## polar orthorhombic (Pca21) ZrO2 with La on 6.25% of the cation sites and compensating vacancies on 1.56% of the O sites, (001) film at +1% biaxial strain, one quasi-random Zr30La2O63 cell, single domain, axis 1 the long one and 3 along the polarization as counted from fluorite
PBEsol results
remark: not checked against measurements
piezoelectric stress constant e33: -1.84 C/m²
piezoelectric stress constant e31: -2.07 C/m²
piezoelectric stress constant e32: -1.89 C/m²
piezoelectric stress constant e15: -0.44 C/m²
piezoelectric stress constant e24: 0.64 C/m²

## HfSi2 (Cmcm), interstitial O
RPBE results
remark: not checked against measurements
relative formation energy of O (most stable site = 0) under extreme Hf-rich conditions, at which a native defect forms at no energy cost: 0.95 eV
relative formation energy of O (most stable site = 0) under extreme Si-rich conditions, at which a native defect forms at no energy cost: 0.55 eV
formation energy relative to the most stable O site, at the midpoint of the chemical potential range: 0.52 eV

## gaseous CoCl(CO)3, name: tricarbonylchlorocobalt
ωB97X-D3(BJ) results
remark: a ground state's spin is unsure
charge on the Co atom from Hirshfeld population analysis (HPA): 0.08 e
charge on the Cl atom from Hirshfeld population analysis (HPA): -0.32 e
Hirshfeld charge per carbonyl ligand: 0.08 e
Hirshfeld spin population on the Co atom: 1.85
Hirshfeld spin population on the Cl atom: 0.14
Hirshfeld spin per CO: 0.00

## low-density amorphous InGaZnO₄ (5.53 g/cm³), O atom (bonded to 1 In, 1 Ga and 1 Zn; 3.09 Å from the defect) at an O vacancy holding one H (charge -1; as H on metal; the missing O was bonded to 1 Ga and 3 Zn; nearest metals Zn at 2.0 Å, Ga at 2.2 Å, Zn at 2.5 Å, Zn at 2.5 Å and Zn at 2.7 Å)
r2SCAN results
remark: such values missed their lab check; a learned potential made the glass; it may ionize in a larger cell; metals trap two of the electrons, and in HSE06 such forms are almost never as stable as charge +1
¹⁷O C_Q: 4.96 MHz
electric field gradient asymmetry parameter: 0.54

## rhombohedral germanium monotelluride, hydrogen substituting for tellurium
DD-RSH-CAM results
nearest-neighbour distance d_NN of H (neighbour: Ge), charge -1: 1.68 Å
distance of the H atom from the lattice site, charge -1: 1.24 Å

## F–Cl pair (neutral atoms, isolated), state: lowest found, ratio: interaction energy / unscreened nuclear repulsion energy
scalar-relativistic r²SCAN results
remark: not checked against measurements
Coulomb screening factor for atoms 0.1 Å apart: 0.514
Coulomb screening factor for atoms 0.125 Å apart: 0.451
Coulomb screening factor for atoms 0.15 Å apart: 0.400
Coulomb screening factor for atoms 0.2 Å apart: 0.316
Coulomb screening factor for atoms 0.25 Å apart: 0.249
Coulomb screening factor for atoms 0.3 Å apart: 0.197

## monoclinic ordered Hf₀.₅Zr₀.₅O₂ (Pc), interstitial carbon, ordered phase of the alloy, lowest-energy point on the hopping path
HSE06 results
remark: a rival form or path lies close; not checked against measurements
V_rel (q = -2, E_F = VBM): 11.2 Å³
trace of the relaxation volume tensor for q = -2, E_F at the CBM: 7.7 Å³

## gas-phase dissociative electron attachment e⁻ + IrCp(CNMe) → IrCp + CNMe⁻ (as loosely held pieces), CNMe: methyl isocyanide
ωB97M-V//ωB97X-D3(BJ) results
remark: not checked against measurements; a ground state's spin is unsure
thermochemical onset at 0 K: 3.01 eV

## Si(100)-(2×1):H with one H per dimer atom, reaction Si-H* + Ru(EtCp)(dmpd) → Si-Ru(dmpd)* + EtCpH (with further changes of bonds; Ru(EtCp)(dmpd) = (2,4-dimethylpentadienyl)(ethylcyclopentadienyl)ruthenium), cell footprint 1.18 nm², gas pressure set to 10 Pa
transition-state theory on optB88-vdW//r²SCAN+rVV10 results
remark: r2SCAN+rVV10 missed its lab check on sticking probabilities; a lower path may exist; crowded by its periodic images; the saddle covers only part of the step; with estimated vibrations
log10 of the first-order rate constant for reaction of the adsorbed species, in s⁻¹, at 250 °C: -1.2

## Ca and Hf co-doped wurtzite AlN (8.33% and 8.33% of cation sites, respectively), (0001) film, 0% biaxial strain, one Al₄₀Ca₄Hf₄N₄₈ SQS
r²SCAN+rVV10 results
remark: this method missed its lab check
ε_∞ perpendicular to c: 4.60
high-frequency dielectric constant parallel to the c axis: 4.83

## gaseous SeF, name: selenium monofluoride
CCSD(T)//ωB97X-D3(BJ) results
adiabatic electron affinity: 2.24 eV

## free-standing wurtzite (P6_3mc) ZnO(11-20) slab with 10 cation layers, bare surfaces
r²SCAN+rVV10 results
remark: this method missed its lab check
Δd_1,2/d_bulk (cation layers counted from the surface, average of both surfaces): -17.2 %
Δd_2,3/d_bulk (cation layers counted from the surface, average of both surfaces): 4.6 %
Δd_3,4/d_bulk (cation layers counted from the surface, average of both surfaces): -1.9 %
Δd_4,5/d_bulk (cation layers counted from the surface, average of both surfaces): 1.1 %
Δd_5,6/d_bulk (cation layers counted from the surface, average of both surfaces): -0.8 %